First-principles data

| formula | space group | system | functional | remark | axial ¹⁸³W hyperfine coupling b (A∥ = a + 2b) [MHz] |
|---|---|---|---|---|---|
| indium gallium zinc oxide (InGaZnO4) | No. 10 | W–vacancy complex (W(In)–Va(Ga)), Ga and Zn ordered in rows, charge -1, spin 1/2, on the In site with 6 O at a mean 2.19 Å, about C1 symmetry, nucleus: W with 6 O at 1.80 to 2.10 Å, part of the defect and with the most spin | PBEsol on HSE06 geometries | transition-metal guests' couplings missed their lab check; sensitive to the k-mesh; the orbital term is left out, and may be large; the isotropic part lacks core polarization | -30.5 |
| baddeleyite-type hafnium dioxide | - | La–W complex (La(Hf)–W(Hf)), charge -1, spin 1, about C1 symmetry, nucleus: W with 7 O at 1.97 to 2.21 Å, part of the defect and with the most spin | r2SCAN on HSE06 geometries | transition-metal guests' couplings missed their lab check; the orbital term is left out, and may be large; the isotropic part lacks core polarization; in a test radical the isotropic part was over 25% off the all-electron value | -8.47 |
| gallium(III) nitride (GaN) | - | W at an interstitial site, charge +1, spin 1/2, about Cs symmetry, nucleus: W with 3 N at 1.81 to 2.16 Å and 4 Ga at 2.34 to 2.71 Å, part of the defect and with the most spin | r2SCAN on HSE06 geometries | transition-metal guests' couplings missed their lab check; the orbital term is left out, and may be large; the isotropic part lacks core polarization; in a test radical the isotropic part was over 25% off the all-electron value | 9.17 |
| HfZrO4 | Pc | Al on Zr's site next to W on Hf's site, polar orthorhombic phase, Hf and Zr in alternate (001) planes, charge -3, spin 1, about C1 symmetry, nucleus: W with 6 O at 2.09 to 2.26 Å and 1 Zr at 2.77 Å, part of the defect and with the most spin | r2SCAN on HSE06 geometries | transition-metal guests' couplings missed their lab check; the orbital term is left out, and may be large; the isotropic part lacks core polarization; in a test radical the isotropic part was over 25% off the all-electron value | 5.58 |
| 3C-carborundum | No. 216 | Si-site W, 3C polytype, charge +1, spin 1/2, about D2d symmetry, nucleus: W with 4 C at 1.99 Å, part of the defect and with the most spin | DD-PBE0 on HSE06 geometries | transition-metal guests' couplings missed their lab check; the orbital term is left out, and may be large; the isotropic part lacks core polarization | -25.9 |
| rutile titania | - | Ti-site W, charge 0, spin 1, about Cs symmetry, nucleus: W with 6 O at 1.87 to 1.99 Å, part of the defect, 3.61 Å from the atom with the most spin | DD-PBE0 on HSE06 geometries | transition-metal guests' couplings missed their lab check; the orbital term is left out, and may be large; the isotropic part lacks core polarization | -13.0 |